Computed values

Fe2Pt3PdNi2 (#25) | DFT (PBEsol) (remark: doubtful: it includes the strain energy of another functional's geometry) | formation enthalpy -0.1 eV/atom